First-principles data

HfSbS4, F_S (next to 2 Hf and 1 Sb) in a sheet, 1 in 24 by DFT (r2SCAN) => ΔE_sub -3.2 eV
KGdTe4 (space group P4/nbm), (1 0 0) surface plane, 6.7 Å film by hybrid DFT (HSE06) => maximum local spin moment 7.095 μ_B